Relaxed structures from a DFT study of these cases:
- a 2-atom Nb cluster on Si(111), with one CH3 on each top Si atom
- a single Nb adatom on Si(111), with one CH3 on each top Si atom
- a 3-atom Nb cluster on Si(111), with one CH3 on each top Si atom
- a 4-atom Nb cluster on Si(111), with one CH3 on each top Si atom
- a 5-atom Nb cluster on Si(111), with one CH3 on each top Si atom
- a 6-atom Nb cluster on Si(111), with one CH3 on each top Si atom

They can include metastable forms and reference structures, such as a clean host or a free molecule. Learned potentials proposed many of the starting structures, and made any amorphous part.

A slab (C9H36Nb4Si54, net moment 2 μB), relaxed in r2SCAN+rVV10 with the first 27 atoms held:
103
Lattice="11.531 0 0 -5.7655 9.9861 0 0 0 29.4" pbc="T T F"
H 1.919 1.111 2
H 5.762 1.111 2
H 9.606 1.111 2
H -0.003 4.44 2
H 3.841 4.44 2
H 7.684 4.44 2
H -1.925 7.769 2
H 1.919 7.769 2
H 5.762 7.769 2
Si 1.919 1.111 3.496
Si 5.762 1.111 3.496
Si 9.606 1.111 3.496
Si -0.003 4.44 3.496
Si 3.841 4.44 3.496
Si 7.684 4.44 3.496
Si -1.925 7.769 3.496
Si 1.919 7.769 3.496
Si 5.762 7.769 3.496
Si 3.841 0.002 4.28
Si 7.684 0.002 4.28
Si 11.528 0.002 4.28
Si 1.919 3.33 4.28
Si 5.762 3.33 4.28
Si 9.606 3.33 4.28
Si -0.003 6.659 4.28
Si 3.841 6.659 4.28
Si 7.684 6.659 4.28
Si 3.838 0.004 6.633
Si 7.676 0 6.628
Si 11.525 0.004 6.633
Si 1.915 3.332 6.634
Si 5.758 3.334 6.634
Si 9.603 3.33 6.633
Si -0.003 6.661 6.631
Si 3.839 6.661 6.634
Si 7.682 6.662 6.635
Si -0.009 2.224 7.429
Si 3.835 2.224 7.428
Si 7.676 2.219 7.417
Si -1.926 5.553 7.42
Si 1.915 5.553 7.427
Si 5.759 5.554 7.433
Si -3.851 8.884 7.425
Si -0.011 8.878 7.43
Si 3.83 8.885 7.418
Si -0.008 2.228 9.783
Si 3.835 2.223 9.783
Si 7.675 2.212 9.767
Si -1.917 5.561 9.772
Si 1.911 5.561 9.782
Si 5.762 5.569 9.791
Si -3.849 8.89 9.776
Si -0.013 8.878 9.785
Si 3.827 8.889 9.766
Si 7.691 4.437 10.535
Si 1.909 1.12 10.586
Si 5.752 1.112 10.581
Si 9.598 1.119 10.577
Si -0.007 4.446 10.587
Si 3.833 4.45 10.563
Si -1.94 7.774 10.587
Si 1.912 7.778 10.585
Si 5.748 7.799 10.564
C 7.742 4.364 12.441
C 1.897 1.112 12.492
C 5.727 1.082 12.483
C 9.581 1.121 12.485
C 3.817 4.429 12.484
C 0.002 4.451 12.493
C -1.968 7.739 12.493
C 1.906 7.778 12.49
C 5.71 7.848 12.461
H 8.398 3.547 12.755
H 4.39 3.553 12.825
H 6.708 4.173 12.799
H 4.686 7.743 12.831
H 6.112 8.791 12.836
H 2.464 0.268 12.888
H 6.357 0.281 12.873
H 10.146 0.276 12.883
H 4.713 0.915 12.853
H 0.878 1.036 12.875
H 8.561 1.052 12.868
H 2.335 2.027 12.894
H 6.077 2.022 12.92
H 10.03 2.034 12.879
H 0.584 3.613 12.882
H -1.007 4.372 12.903
H 2.794 4.359 12.862
H 8.111 5.309 12.862
H 0.441 5.372 12.881
H 4.284 5.354 12.871
H -1.353 6.923 12.879
H 2.518 6.969 12.895
H 6.299 7.042 12.911
H -2.986 7.593 12.867
H 0.893 7.656 12.877
H -1.589 8.672 12.914
H 2.3 8.718 12.88
Nb 7.067 4.475 15.037
Nb 4.743 4.484 15.067
Nb 5.614 6.509 15.819
Nb -3.656 6.476 15.93

A slab (C9H36Nb4Si54), relaxed in r2SCAN+rVV10 with the first 27 atoms held:
103
Lattice="11.531 0 0 -5.7655 9.9861 0 0 0 29.4" pbc="T T F"
H 1.919 1.111 2
H 5.762 1.111 2
H 9.606 1.111 2
H -0.003 4.44 2
H 3.841 4.44 2
H 7.684 4.44 2
H -1.925 7.769 2
H 1.919 7.769 2
H 5.762 7.769 2
Si 1.919 1.111 3.496
Si 5.762 1.111 3.496
Si 9.606 1.111 3.496
Si -0.003 4.44 3.496
Si 3.841 4.44 3.496
Si 7.684 4.44 3.496
Si -1.925 7.769 3.496
Si 1.919 7.769 3.496
Si 5.762 7.769 3.496
Si 3.841 0.002 4.28
Si 7.684 0.002 4.28
Si 11.528 0.002 4.28
Si 1.919 3.33 4.28
Si 5.762 3.33 4.28
Si 9.606 3.33 4.28
Si -0.003 6.659 4.28
Si 3.841 6.659 4.28
Si 7.684 6.659 4.28
Si 3.835 0.003 6.632
Si 7.682 0.004 6.633
Si 11.528 0.004 6.633
Si 1.913 3.33 6.629
Si 5.76 3.333 6.634
Si 9.605 3.332 6.633
Si -0.008 6.658 6.633
Si 3.838 6.66 6.634
Si 7.682 6.66 6.634
Si -0.008 2.223 7.427
Si 3.832 2.226 7.417
Si 7.682 2.224 7.423
Si 1.913 5.549 7.418
Si -1.931 5.552 7.429
Si 5.758 5.552 7.426
Si -3.851 8.88 7.428
Si -0.01 8.88 7.417
Si 3.839 8.882 7.42
Si -0.011 2.223 9.783
Si 3.823 2.23 9.767
Si 7.685 2.228 9.775
Si 1.91 5.542 9.769
Si -1.931 5.554 9.784
Si 5.759 5.556 9.781
Si -3.85 8.882 9.783
Si -0.016 8.877 9.768
Si 3.844 8.887 9.772
Si 5.749 1.121 10.529
Si 1.915 7.768 10.529
Si 1.91 1.115 10.58
Si 9.597 1.115 10.584
Si -0.014 4.443 10.579
Si 3.834 4.447 10.573
Si 7.675 4.445 10.581
Si -1.933 7.773 10.587
Si 5.756 7.774 10.581
C 5.726 1.145 12.444
C 1.907 7.772 12.444
C 1.919 1.115 12.485
C 9.61 1.106 12.487
C -0.021 4.438 12.485
C 7.66 4.433 12.488
C 3.814 4.456 12.48
C -1.926 7.767 12.493
C 5.752 7.776 12.486
H 6.347 0.308 12.832
H 4.709 1.034 12.828
H 6.14 2.101 12.786
H 2.53 6.965 12.838
H 0.882 7.646 12.815
H 2.298 8.738 12.802
H 2.529 0.299 12.877
H 10.251 0.311 12.873
H 8.612 0.941 12.913
H 0.909 0.996 12.881
H 2.321 2.052 12.876
H 9.98 2.053 12.884
H 0.588 3.622 12.878
H 4.415 3.64 12.887
H 8.24 3.596 12.884
H -1.034 4.314 12.871
H 2.798 4.343 12.862
H 6.641 4.346 12.871
H 0.374 5.374 12.886
H 4.219 5.392 12.87
H 8.086 5.354 12.891
H -1.344 6.928 12.88
H 6.35 6.951 12.88
H -2.94 7.675 12.887
H 4.74 7.674 12.883
H -1.492 8.682 12.903
H 6.168 8.706 12.878
Nb 6.534 0.89 15.09
Nb 1.651 8.538 15.167
Nb 8.276 0.249 16.768
Nb 0.191 9.39 17.007

A slab (C9H36Nb4Si54, net moment 2 μB), relaxed in r2SCAN+rVV10 with the first 27 atoms held:
103
Lattice="11.531 0 0 -5.7655 9.9861 0 0 0 29.4" pbc="T T F"
H 1.919 1.111 2
H 5.762 1.111 2
H 9.606 1.111 2
H -0.003 4.44 2
H 3.841 4.44 2
H 7.684 4.44 2
H -1.925 7.769 2
H 1.919 7.769 2
H 5.762 7.769 2
Si 1.919 1.111 3.496
Si 5.762 1.111 3.496
Si 9.606 1.111 3.496
Si -0.003 4.44 3.496
Si 3.841 4.44 3.496
Si 7.684 4.44 3.496
Si -1.925 7.769 3.496
Si 1.919 7.769 3.496
Si 5.762 7.769 3.496
Si 3.841 0.002 4.28
Si 7.684 0.002 4.28
Si 11.528 0.002 4.28
Si 1.919 3.33 4.28
Si 5.762 3.33 4.28
Si 9.606 3.33 4.28
Si -0.003 6.659 4.28
Si 3.841 6.659 4.28
Si 7.684 6.659 4.28
Si 3.841 0.008 6.631
Si 7.686 0.001 6.628
Si 11.528 0.002 6.63
Si -1.922 3.33 6.628
Si 1.922 3.327 6.631
Si 5.765 3.333 6.631
Si -3.847 6.663 6.627
Si -0.015 6.653 6.618
Si 3.837 6.66 6.628
Si -0.001 2.22 7.417
Si 3.847 2.225 7.432
Si 7.689 2.222 7.409
Si -1.934 5.547 7.418
Si 1.907 5.551 7.394
Si 5.763 5.555 7.407
Si -3.845 8.882 7.416
Si -0.004 8.869 7.391
Si 3.841 8.878 7.415
Si 1.897 5.555 9.735
Si -0.006 8.853 9.731
Si -0.004 2.224 9.769
Si 3.853 2.226 9.794
Si 7.697 2.221 9.758
Si -1.936 5.545 9.772
Si 5.766 5.561 9.755
Si -3.845 8.878 9.767
Si 3.842 8.878 9.766
Si 1.921 1.113 10.549
Si 5.787 1.076 10.51
Si 3.826 4.474 10.513
Si 1.917 7.766 10.545
Si 9.611 1.108 10.564
Si -0.012 4.441 10.559
Si 7.669 4.436 10.562
Si -1.925 7.766 10.557
Si 5.765 7.775 10.564
C 5.901 0.967 12.408
C 3.737 4.645 12.403
C 1.95 1.118 12.469
C 9.618 1.102 12.471
C -0.058 4.433 12.462
C 7.615 4.442 12.474
C -1.902 7.769 12.462
C 1.91 7.755 12.454
C 5.793 7.797 12.47
H 6.938 0.805 12.706
H 3.404 5.651 12.662
H 5.267 0.155 12.78
H 3.011 1.018 12.787
H 5.56 1.937 12.829
H 1.541 2.066 12.845
H -0.721 3.645 12.824
H 6.93 3.657 12.834
H 3.015 3.908 12.798
H -0.432 5.382 12.85
H 7.252 5.403 12.847
H 1.365 6.893 12.842
H -0.89 7.609 12.839
H 2.927 7.719 12.849
H 6.815 7.72 12.845
H 9.089 0.233 12.866
H 1.372 0.288 12.881
H 10.639 1.07 12.859
H 9.137 1.994 12.878
H 0.924 4.258 12.906
H 8.6 4.256 12.908
H 4.727 4.463 12.858
H -2.533 6.974 12.863
H 5.224 6.97 12.899
H -2.26 8.715 12.875
H 1.438 8.654 12.85
H 5.368 8.727 12.853
Nb 5.246 1.56 15.047
Nb 2.927 1.725 14.973
Nb 3.926 3.829 15.015
Nb 6.201 3.637 15.361

A slab (C9H36Nb4Si54, net moment 2 μB), relaxed in r2SCAN+rVV10 with the first 27 atoms held:
103
Lattice="11.531 0 0 -5.7655 9.9861 0 0 0 29.4" pbc="T T F"
H 1.919 1.111 2
H 5.762 1.111 2
H 9.606 1.111 2
H -0.003 4.44 2
H 3.841 4.44 2
H 7.684 4.44 2
H -1.925 7.769 2
H 1.919 7.769 2
H 5.762 7.769 2
Si 1.919 1.111 3.496
Si 5.762 1.111 3.496
Si 9.606 1.111 3.496
Si -0.003 4.44 3.496
Si 3.841 4.44 3.496
Si 7.684 4.44 3.496
Si -1.925 7.769 3.496
Si 1.919 7.769 3.496
Si 5.762 7.769 3.496
Si 3.841 0.002 4.28
Si 7.684 0.002 4.28
Si 11.528 0.002 4.28
Si 1.919 3.33 4.28
Si 5.762 3.33 4.28
Si 9.606 3.33 4.28
Si -0.003 6.659 4.28
Si 3.841 6.659 4.28
Si 7.684 6.659 4.28
Si 3.84 0.004 6.628
Si 7.686 0.005 6.628
Si -1.926 3.335 6.631
Si 1.918 3.326 6.628
Si 5.763 3.331 6.63
Si -3.841 6.656 6.631
Si 0.001 6.66 6.631
Si 3.845 6.657 6.627
Si 5.751 9.981 6.617
Si -0.008 2.209 7.393
Si 3.841 2.222 7.415
Si 7.685 2.224 7.418
Si 1.924 5.548 7.406
Si 5.768 5.549 7.417
Si -1.918 5.553 7.43
Si -3.856 8.882 7.389
Si 0.001 8.882 7.407
Si 3.833 8.872 7.418
Si -0.01 2.199 9.733
Si -3.872 8.89 9.727
Si 3.842 2.223 9.766
Si 7.688 2.222 9.77
Si 1.932 5.547 9.753
Si -1.914 5.559 9.791
Si 5.765 5.552 9.769
Si 0.004 8.891 9.755
Si 3.831 8.872 9.772
Si 1.916 1.112 10.544
Si 0.019 4.41 10.508
Si -1.944 7.811 10.502
Si 5.764 1.119 10.564
Si 9.603 1.104 10.559
Si 3.848 4.439 10.564
Si 7.69 4.444 10.556
Si 1.907 7.758 10.56
Si 5.76 7.77 10.557
C 0.122 4.243 12.398
C -1.987 7.962 12.399
C 1.902 1.11 12.453
C 5.759 1.126 12.472
C 9.573 1.069 12.462
C 3.876 4.452 12.47
C 7.712 4.468 12.475
C 1.881 7.709 12.474
C 5.772 7.788 12.461
H 0.821 3.446 12.656
H -1.606 8.94 12.698
H 2.441 0.249 12.849
H 8.558 0.894 12.823
H 0.882 1.072 12.84
H 2.382 2.007 12.848
H -0.877 3.995 12.794
H 0.47 5.192 12.85
H 4.302 5.383 12.849
H 8.146 5.438 12.798
H 2.527 6.911 12.848
H -1.32 7.177 12.814
H 0.851 7.511 12.821
H -3.009 7.821 12.768
H 6.146 8.741 12.841
H 6.281 0.258 12.881
H 10.204 0.267 12.85
H 4.74 1.11 12.864
H 6.248 2.021 12.862
H 9.918 2.006 12.905
H 4.484 3.63 12.853
H 8.335 3.647 12.853
H 2.876 4.353 12.895
H 6.706 4.372 12.89
H 6.406 6.999 12.874
H 4.766 7.645 12.86
H 2.211 8.655 12.907
Nb -0.437 4.862 15.003
Nb -2.759 5.047 15.006
Nb -1.748 7.136 15.025
Nb 0.543 6.936 15.282

A slab (C9H36Nb4Si54), relaxed in r2SCAN+rVV10 with the first 27 atoms held:
103
Lattice="11.531 0 0 -5.7655 9.9861 0 0 0 29.4" pbc="T T F"
H 1.919 1.111 2
H 5.762 1.111 2
H 9.606 1.111 2
H -0.003 4.44 2
H 3.841 4.44 2
H 7.684 4.44 2
H -1.925 7.769 2
H 1.919 7.769 2
H 5.762 7.769 2
Si 1.919 1.111 3.496
Si 5.762 1.111 3.496
Si 9.606 1.111 3.496
Si -0.003 4.44 3.496
Si 3.841 4.44 3.496
Si 7.684 4.44 3.496
Si -1.925 7.769 3.496
Si 1.919 7.769 3.496
Si 5.762 7.769 3.496
Si 3.841 0.002 4.28
Si 7.684 0.002 4.28
Si 11.528 0.002 4.28
Si 1.919 3.33 4.28
Si 5.762 3.33 4.28
Si 9.606 3.33 4.28
Si -0.003 6.659 4.28
Si 3.841 6.659 4.28
Si 7.684 6.659 4.28
Si 3.842 0 6.627
Si 7.685 0.001 6.628
Si 11.527 0.001 6.627
Si 1.919 3.33 6.628
Si 5.764 3.329 6.627
Si 9.605 3.33 6.627
Si -0.002 6.66 6.627
Si 3.843 6.659 6.627
Si 7.685 6.658 6.621
Si -0.003 2.22 7.408
Si 3.842 2.219 7.408
Si 7.686 2.22 7.412
Si 1.92 5.549 7.408
Si 5.766 5.549 7.405
Si -1.926 5.551 7.405
Si -3.847 8.875 7.405
Si -0.002 8.878 7.412
Si 3.841 8.877 7.412
Si -0.006 2.218 9.755
Si 3.848 2.218 9.756
Si 7.687 2.219 9.762
Si -1.928 5.554 9.753
Si 1.922 5.554 9.756
Si 5.771 5.552 9.752
Si -3.846 8.87 9.752
Si 0 8.879 9.763
Si 3.841 8.878 9.762
Si 1.92 1.104 10.52
Si -0.005 4.443 10.521
Si 3.849 4.442 10.522
Si 7.688 4.437 10.548
Si -1.921 7.771 10.55
Si 5.762 7.768 10.548
Si 5.767 1.11 10.557
Si 9.607 1.109 10.557
Si 1.921 7.769 10.557
C 1.905 1.091 12.44
C 3.865 4.436 12.441
C -0.012 4.456 12.442
C 5.767 1.115 12.464
C 9.613 1.103 12.464
C 7.698 4.437 12.456
C -1.93 7.779 12.457
C 1.915 7.765 12.464
C 5.758 7.757 12.456
H 2.495 0.253 12.823
H 0.873 1.001 12.801
H 2.338 2.033 12.825
H 0.58 3.603 12.823
H 4.464 3.593 12.804
H 8.312 3.621 12.842
H 2.836 4.332 12.828
H -1.035 4.368 12.821
H 0.431 5.389 12.809
H 4.289 5.368 12.826
H 8.098 5.374 12.847
H 6.37 6.942 12.845
H -2.942 7.649 12.846
H 4.745 7.634 12.844
H -1.537 8.72 12.847
H 6.349 0.28 12.858
H 10.19 0.261 12.851
H 4.755 1.036 12.866
H 8.599 1.019 12.86
H 6.205 2.037 12.853
H 10.054 2.017 12.869
H 6.69 4.31 12.855
H 2.491 6.928 12.865
H -1.313 6.972 12.857
H 0.898 7.681 12.853
H 2.346 8.687 12.86
H 6.154 8.693 12.855
Nb 1.838 1.872 15.188
Nb 3.177 3.968 15.24
Nb 0.691 4.083 15.194
Nb 1.87 3.289 17.263

A slab (C9H36Nb4Si54, net moment 0.1 μB), relaxed in r2SCAN+rVV10 with the first 27 atoms held:
103
Lattice="11.531 0 0 -5.7655 9.9861 0 0 0 29.4" pbc="T T F"
H 1.919 1.111 2
H 5.762 1.111 2
H 9.606 1.111 2
H -0.003 4.44 2
H 3.841 4.44 2
H 7.684 4.44 2
H -1.925 7.769 2
H 1.919 7.769 2
H 5.762 7.769 2
Si 1.919 1.111 3.496
Si 5.762 1.111 3.496
Si 9.606 1.111 3.496
Si -0.003 4.44 3.496
Si 3.841 4.44 3.496
Si 7.684 4.44 3.496
Si -1.925 7.769 3.496
Si 1.919 7.769 3.496
Si 5.762 7.769 3.496
Si 3.841 0.002 4.28
Si 7.684 0.002 4.28
Si 11.528 0.002 4.28
Si 1.919 3.33 4.28
Si 5.762 3.33 4.28
Si 9.606 3.33 4.28
Si -0.003 6.659 4.28
Si 3.841 6.659 4.28
Si 7.684 6.659 4.28
Si 3.84 0.001 6.628
Si 7.684 0.001 6.628
Si 11.527 0.003 6.629
Si -1.925 3.333 6.626
Si 1.919 3.331 6.629
Si 5.764 3.33 6.628
Si -3.845 6.658 6.626
Si -0.006 6.659 6.626
Si 3.841 6.659 6.629
Si -0.005 2.224 7.406
Si 3.841 2.221 7.408
Si 7.687 2.221 7.407
Si -1.925 5.55 7.414
Si 5.765 5.55 7.407
Si 1.917 5.552 7.406
Si -3.848 8.876 7.405
Si -0.004 8.876 7.408
Si 3.84 8.878 7.41
Si -0.011 2.227 9.755
Si 3.845 2.219 9.758
Si 7.69 2.224 9.754
Si -1.925 5.55 9.766
Si 1.912 5.554 9.754
Si 5.772 5.553 9.755
Si -3.846 8.868 9.753
Si -0.004 8.871 9.756
Si 3.84 8.879 9.76
Si 1.911 1.107 10.513
Si 5.772 1.105 10.529
Si 3.843 4.448 10.517
Si 9.606 1.11 10.551
Si -0.002 4.442 10.557
Si 7.686 4.438 10.557
Si -1.925 7.769 10.557
Si 1.919 7.77 10.551
Si 5.76 7.769 10.551
C 1.898 1.109 12.434
C 5.783 1.1 12.445
C 3.829 4.458 12.439
C 9.619 1.111 12.459
C 7.686 4.426 12.463
C -0.005 4.46 12.463
C -1.942 7.776 12.462
C 1.913 7.778 12.459
C 5.756 7.757 12.459
H 2.537 0.298 12.81
H 6.39 0.276 12.828
H 10.203 0.274 12.846
H 0.877 0.974 12.805
H 4.758 0.986 12.832
H 6.188 2.044 12.825
H 10.052 2.034 12.849
H 2.291 2.08 12.795
H 4.438 3.62 12.824
H 8.319 3.623 12.846
H 2.794 4.34 12.788
H 0.37 5.414 12.841
H 4.236 5.399 12.822
H 6.345 6.924 12.849
H -2.955 7.634 12.843
H 0.897 7.685 12.849
H 4.739 7.662 12.846
H 2.339 8.705 12.847
H 8.607 1.023 12.86
H 0.626 3.672 12.884
H -1.014 4.323 12.856
H 6.682 4.273 12.866
H 8.066 5.368 12.862
H 2.5 6.949 12.859
H -1.321 6.974 12.866
H -1.568 8.722 12.865
H 6.179 8.68 12.861
Nb 2.427 1.523 15.085
Nb 3.641 3.702 15.132
Nb 4.912 1.56 15.307
Nb 3.514 2.314 17.218

A slab (C9H36Nb4Si54), relaxed in r2SCAN+rVV10 with the first 27 atoms held:
103
Lattice="11.531 0 0 -5.7655 9.9861 0 0 0 29.4" pbc="T T F"
H 1.919 1.111 2
H 5.762 1.111 2
H 9.606 1.111 2
H -0.003 4.44 2
H 3.841 4.44 2
H 7.684 4.44 2
H -1.925 7.769 2
H 1.919 7.769 2
H 5.762 7.769 2
Si 1.919 1.111 3.496
Si 5.762 1.111 3.496
Si 9.606 1.111 3.496
Si -0.003 4.44 3.496
Si 3.841 4.44 3.496
Si 7.684 4.44 3.496
Si -1.925 7.769 3.496
Si 1.919 7.769 3.496
Si 5.762 7.769 3.496
Si 3.841 0.002 4.28
Si 7.684 0.002 4.28
Si 11.528 0.002 4.28
Si 1.919 3.33 4.28
Si 5.762 3.33 4.28
Si 9.606 3.33 4.28
Si -0.003 6.659 4.28
Si 3.841 6.659 4.28
Si 7.684 6.659 4.28
Si 3.841 0.014 6.639
Si 7.691 0.001 6.627
Si 11.527 0.002 6.623
Si 1.931 3.329 6.637
Si 5.754 3.324 6.64
Si 9.603 3.337 6.619
Si 7.674 6.649 6.623
Si 0 6.664 6.616
Si 3.845 6.655 6.628
Si -0.007 2.228 7.386
Si 7.687 2.221 7.405
Si 5.756 5.539 7.431
Si -1.92 5.559 7.387
Si 1.916 5.554 7.398
Si -3.847 8.869 7.385
Si -0.001 8.88 7.399
Si 3.846 8.874 7.41
Si 3.843 2.224 7.486
Si -0.019 2.233 9.724
Si 1.927 5.548 9.738
Si -1.91 5.56 9.725
Si -3.849 8.849 9.722
Si 0.01 8.861 9.744
Si 7.705 2.229 9.753
Si 5.759 5.532 9.789
Si 3.853 8.871 9.76
Si 3.847 2.239 9.891
Si 1.875 1.078 10.479
Si 5.806 1.088 10.545
Si 9.617 1.105 10.546
Si 0.002 4.45 10.524
Si 7.718 4.453 10.528
Si -1.921 7.774 10.533
Si 1.932 7.762 10.546
Si 5.77 7.755 10.559
Si 3.824 4.487 10.653
C 1.692 1.015 12.374
C -0.019 4.482 12.428
C 7.834 4.479 12.418
C -1.949 7.811 12.437
C 6.046 0.928 12.456
C 9.662 1.101 12.456
C 3.697 4.701 12.541
C 5.797 7.749 12.467
C 1.951 7.803 12.455
H 6.639 0.035 12.648
H 0.665 0.809 12.672
H 1.994 2.043 12.717
H 2.624 4.962 12.66
H 2.374 0.242 12.765
H 10.204 0.228 12.825
H 10.155 1.995 12.844
H 8.426 3.642 12.793
H -1.015 4.282 12.825
H 8.301 5.401 12.769
H 0.293 5.464 12.793
H 4.266 5.606 12.784
H 6.328 6.873 12.846
H -2.952 7.605 12.817
H 2.392 8.733 12.819
H -1.65 8.793 12.816
H 8.662 1.064 12.884
H 6.642 1.742 12.918
H 0.665 3.738 12.853
H 6.852 4.41 12.899
H 2.556 6.989 12.851
H -1.273 7.069 12.865
H 0.946 7.715 12.874
H 4.783 7.72 12.87
H 6.289 8.636 12.865
H 5.106 0.715 13.061
Nb 4.675 2.761 13.258
H 5.846 3.72 14.432
Nb 2.756 1.59 14.652
Nb 2.796 3.998 14.717
Nb 4.695 2.841 15.721

A slab (C9H36Nb4Si54), relaxed in r2SCAN+rVV10 with the first 27 atoms held:
103
Lattice="11.531 0 0 -5.7655 9.9861 0 0 0 29.4" pbc="T T F"
H 1.919 1.111 2
H 5.762 1.111 2
H 9.606 1.111 2
H -0.003 4.44 2
H 3.841 4.44 2
H 7.684 4.44 2
H -1.925 7.769 2
H 1.919 7.769 2
H 5.762 7.769 2
Si 1.919 1.111 3.496
Si 5.762 1.111 3.496
Si 9.606 1.111 3.496
Si -0.003 4.44 3.496
Si 3.841 4.44 3.496
Si 7.684 4.44 3.496
Si -1.925 7.769 3.496
Si 1.919 7.769 3.496
Si 5.762 7.769 3.496
Si 3.841 0.002 4.28
Si 7.684 0.002 4.28
Si 11.528 0.002 4.28
Si 1.919 3.33 4.28
Si 5.762 3.33 4.28
Si 9.606 3.33 4.28
Si -0.003 6.659 4.28
Si 3.841 6.659 4.28
Si 7.684 6.659 4.28
Si 7.682 0.007 6.627
Si 9.611 3.29 6.643
Si 1.906 3.354 6.646
Si 5.776 3.354 6.591
Si 7.66 6.625 6.621
Si 0.002 6.654 6.643
Si -1.919 9.957 6.583
Si 0.009 0.017 6.658
Si 3.829 6.684 6.658
Si 3.856 2.211 7.257
Si 7.648 2.222 7.426
Si -1.938 5.521 7.371
Si -3.831 8.841 7.372
Si -0.005 8.88 7.391
Si 0.017 2.229 7.531
Si 1.924 5.564 7.487
Si 5.728 5.551 7.463
Si 3.851 8.907 7.458
Si 2.023 1.19 9.309
Si 4.262 2.036 9.497
Si -1.954 5.49 9.716
Si -3.721 8.792 9.705
Si 0.008 9.129 9.704
Si 7.315 2.062 9.759
Si 3.844 8.955 9.836
Si -0.148 2.292 9.934
Si 5.687 5.562 9.855
Si 1.857 5.676 9.872
Si 7.655 4.382 10.536
Si -1.73 7.687 10.462
Si 9.362 1.212 10.607
Si 5.794 7.823 10.646
Si 1.823 7.947 10.591
Si -0.038 4.521 10.685
Si 3.722 4.861 11.069
Nb 3.769 0.233 11.175
Nb 5.485 3.064 11.334
Nb 0.784 0.365 11.373
Nb 2.4 2.453 11.526
C -1.814 7.833 12.386
C 9.17 1.113 12.514
C 7.609 4.324 12.463
C 1.62 8.149 12.482
C -0.259 4.642 12.579
C 5.989 8.005 12.564
H 8.114 0.916 12.725
H 0.901 8.956 12.662
H 8.536 3.891 12.838
H -1.016 5.382 12.838
C 3.721 5.682 12.802
H 3.651 6.764 12.807
H -2.675 7.275 12.758
H -0.906 7.431 12.831
H 7.503 5.324 12.883
H -4.78 8.752 12.894
H -1.896 8.847 12.866
H 9.749 0.319 12.993
H 9.438 2.052 12.996
H -0.581 3.681 12.98
H 6.817 3.704 12.977
H 6.386 7.077 12.98
H 1.249 7.237 12.952
H 2.546 8.424 12.984
Si 4.461 1.72 13.121
H 0.667 4.916 13.089
H 5.061 8.22 13.092
C 1.058 1.521 13.335
H 4.622 5.38 13.345
H 2.875 5.284 13.37
H -0.024 1.627 13.496
H 1.473 2.52 13.608
H 1.459 0.863 14.108
C 4.394 1.442 15.004
H 3.611 0.732 15.282
H 5.348 1.042 15.357
H 4.207 2.377 15.536

A slab (C9H36Nb4Si54, net moment 1.9 μB), relaxed in PBEsol with the first 27 atoms held:
103
Lattice="11.531 0 0 -5.7655 9.9861 0 0 0 29.4" pbc="T T F"
H 1.919 1.111 2
H 5.762 1.111 2
H 9.606 1.111 2
H -0.003 4.44 2
H 3.841 4.44 2
H 7.684 4.44 2
H -1.925 7.769 2
H 1.919 7.769 2
H 5.762 7.769 2
Si 1.919 1.111 3.496
Si 5.762 1.111 3.496
Si 9.606 1.111 3.496
Si -0.003 4.44 3.496
Si 3.841 4.44 3.496
Si 7.684 4.44 3.496
Si -1.925 7.769 3.496
Si 1.919 7.769 3.496
Si 5.762 7.769 3.496
Si 3.841 0.002 4.28
Si 7.684 0.002 4.28
Si 11.528 0.002 4.28
Si 1.919 3.33 4.28
Si 5.762 3.33 4.28
Si 9.606 3.33 4.28
Si -0.003 6.659 4.28
Si 3.841 6.659 4.28
Si 7.684 6.659 4.28
Si -0.001 0.001 6.627
Si 3.841 0.009 6.626
Si -1.917 3.328 6.627
Si 1.922 3.324 6.627
Si 5.767 3.333 6.628
Si -0.023 6.647 6.614
Si -3.846 6.666 6.625
Si 3.835 6.659 6.624
Si 1.92 9.985 6.624
Si 0.004 2.217 7.416
Si 3.848 2.226 7.42
Si 7.692 2.223 7.396
Si -1.941 5.541 7.42
Si 1.902 5.55 7.375
Si 5.766 5.556 7.393
Si -3.842 8.886 7.412
Si -0.006 8.864 7.371
Si 3.842 8.877 7.402
Si 7.703 2.218 9.742
Si 1.885 5.552 9.71
Si 5.765 5.566 9.738
Si -0.008 8.833 9.705
Si 3.841 8.877 9.748
Si 0.005 2.218 9.77
Si 3.856 2.224 9.777
Si -1.946 5.536 9.778
Si -3.841 8.883 9.764
Si 5.793 1.058 10.461
Si 3.819 4.479 10.471
Si -1.927 7.76 10.548
Si 1.919 7.76 10.52
Si 5.765 7.78 10.546
Si 1.935 1.116 10.561
Si 9.614 1.104 10.552
Si -0.014 4.436 10.551
Si 7.651 4.428 10.564
C 5.909 0.947 12.36
C 3.725 4.693 12.357
C 1.902 7.756 12.43
C 5.796 7.81 12.45
C 2.011 1.131 12.488
C 9.617 1.086 12.46
C -0.059 4.425 12.455
C 7.564 4.405 12.493
C -1.895 7.755 12.452
H 3.381 5.714 12.588
H 5.252 0.14 12.738
H 6.958 0.784 12.656
H 5.565 1.96 12.725
H 9.077 0.208 12.848
H 3.089 0.978 12.779
H 10.648 1.041 12.847
H 6.895 3.549 12.79
H -0.803 3.691 12.807
H 3.003 3.946 12.771
H 4.754 4.539 12.788
H -0.347 5.411 12.85
H 1.359 6.881 12.82
H -0.883 7.528 12.824
H 6.818 7.649 12.827
H 2.926 7.736 12.836
H 1.409 8.659 12.818
H 5.449 8.785 12.826
H 1.399 0.325 12.925
H 9.139 1.985 12.882
H 1.655 2.114 12.867
H 0.909 4.151 12.907
H 8.562 4.246 12.935
H 7.144 5.357 12.87
H -2.577 6.987 12.851
H 5.152 7.031 12.889
H -2.198 8.726 12.881
Nb 5.4 1.651 14.817
Nb 4.078 3.92 14.805
Nb 3.085 1.824 14.887
Nb 6.379 3.741 15.005
